{"compound": "dissociation of TaF2Cl3 into TaF2Cl2 and Cl in the gas phase", "method": "CCSD(T)//ωB97X-D3(BJ)", "remark": "not checked against measurements", "BDE at 0 K [eV]": 4.00}
{"compound": "reaction MoO2(NH2)(g) → MoO2(g) + NH2(g)", "method": "B2GP-PLYP-D3(BJ)//ωB97X-D3(BJ)", "remark": "not checked against measurements", "BDE at 0 K [eV]": 4.23}
{"compound": "gas-phase dissociation AlH2(hmds) → AlH(hmds) + H", "system": "hmds: bis(trimethylsilyl)amido", "method": "B2GP-PLYP-D3(BJ)//ωB97X-D3(BJ)", "remark": "not checked against measurements", "BDE at 0 K [eV]": 3.53}
{"compound": "dissociation of AsHI into AsI and H in the gas phase", "method": "PBE0-D3(BJ)//ωB97X-D3(BJ)", "remark": "not checked against measurements", "BDE at 0 K [eV]": 2.68}
{"compound": "the gas-phase dissociation Ru(Me-amd)2 → Ru(Me-amd) + Me-amd", "system": "Me-amd: N,N'-dimethylacetamidinato", "method": "PBE0-D3(BJ)//ωB97X-D3(BJ)", "remark": "not checked against measurements; a ground state's spin is unsure", "BDE at 0 K [eV]": 4.44}
{"compound": "dissociation of SnH(OH)3 into Sn(OH)3 and H in the gas phase", "method": "r2SCAN-D4//ωB97X-D3(BJ)", "remark": "not checked against measurements", "BDE at 0 K [eV]": 2.85}
{"compound": "reaction Ni(NH2)2(g) → Ni(NH2)(g) + NH2(g)", "method": "ωB97M-V//ωB97X-D3(BJ)", "remark": "not checked against measurements", "BDE at 0 K [eV]": 3.29}
{"compound": "gas-phase dissociation ZrCp(NMe2) → ZrCp + NMe2", "method": "B2GP-PLYP-D3(BJ)//ωB97X-D3(BJ)", "remark": "not checked against measurements; a ground state's spin is unsure", "BDE at 0 K [eV]": 4.02}